Computed values

The reaction PH3(g) + H* → PH2* + H2(g) (exchange with a surface group; the two bonds swap partners) at a surface Si atom on hydrogen-terminated Si(110) surface (1.25 nm² cell) was studied in ωB97M-V//r²SCAN+rVV10 (remark: not checked against measurements), where its reactant adsorption energy (negative if bound) equals -0.17 eV, its energy of the separated products relative to the separated reactants equals -0.11 eV, its energy of reaction from isolated reactants to adsorbed products, before any product desorbs equals -0.15 eV and its E_des (product) equals 0.04 eV.
The etch step *Ti + *OH + HF(g) → *Ti-F + H2O(g) (HF turning OH into H2O) on TiN(111), with a full layer of O in the places of the next N, and H on one O in three (0.93 nm² cell) was studied in RPBE//r²SCAN+rVV10 (remark: not checked against measurements), where its reactant adsorption energy before reaction (negative means binding) equals -0.35 eV, its ΔE (separated reactants → separated products) equals -0.23 eV, its energy of reaction from the isolated reactants to the adsorbed products, without desorption equals -0.49 eV and its reaction energy of the product desorption step equals 0.26 eV.